1. GaCuOS (space group #156): GGA-PBE (remark: doubtful) ⟨vF⟩ 3.310 10⁵ m/s
2. L11 NiCu (space group R-3m), -2% biaxial strain in the (0001) plane: GGA-PBEsol ⟨vF⟩ 3.774 10⁵ m/s, highest spin moment of any atom 0.086 Bohr magnetons, avg. in-plane stress (+ = tension) -9.252 GPa
3. WC-type VN: GGA-PBE ⟨vF⟩ 2.422 10⁵ m/s
4. SnAuAg2 (space group #156), (0001) plane strained biaxially by +0.5%: GGA-PBEsol ⟨vF⟩ 10.79 10⁵ m/s, E_strained − E_unstrained 0.251 meV atom⁻¹, avg. in-plane stress (+ = tension) 0.383 GPa
5. AlBNSb (space group #156): rev-vdW-DF2 (remark: doubtful) ⟨vF⟩ 9.041 10⁵ m/s
6. Te (space group #12): PW91 ⟨vF⟩ 5.341 10⁵ m/s
7. InAu3 (space group #164): PBEsol+SOC (remark: doubtful) ⟨vF⟩ 7.891 10⁵ m/s
8. HfZrN2 (space group P-6m2), +0.75% biaxial strain in the (10-10) plane: GGA-PBEsol (remark: doubtful) ⟨vF⟩ 4.769 10⁵ m/s
9. L12 Pt3Cr (space group #221): r²SCAN (remark: doubtful) ⟨vF⟩ 3.106 10⁵ m/s
10. PbBeSTe (space group #160), -2.4% [11-20] uniaxial strain: rev-vdW-DF2 ⟨vF⟩ 10.96 10⁵ m/s, E_strained − E_unstrained 0.009 meV atom⁻¹, tension-positive uniaxial stress -0.834 GPa
11. L12 ZnPt3, +3% strain along [001], no Poisson relaxation: GGA-PBE (remark: doubtful) ⟨vF⟩ 3.927 10⁵ m/s
12. hcp Ir, (0001) plane strained biaxially by +1%: GGA-PBEsol (remark: doubtful) ⟨vF⟩ 5.086 10⁵ m/s, E_strained − E_unstrained 5.686 meV atom⁻¹